At the r2SCAN level, dicobalt germanide (Pnma, No. 62) (evaluated at temperature T = 300 K) (remark: metallic, and in good metals electrons carry most of the heat; the lattice part leaves out scattering by electrons, so may be too high) shows a lattice thermal conductivity within one 100 nm grain (a) of 2.7 W/(m K), a lattice thermal conductivity within one 100 nm grain (b) of 4.3 W/(m K) and a lattice thermal conductivity within one 100 nm grain (c) of 3.5 W/(m K).
At the r2SCAN level, aluminum niobate (P2/c, No. 13) (evaluated at temperature T = 300 K) shows a lattice thermal conductivity within one 100 nm grain (a) of 7.5 W/(m K), a lattice thermal conductivity within one 100 nm grain (b) of 4.7 W/(m K) and a lattice thermal conductivity within one 100 nm grain (c) of 8.7 W/(m K).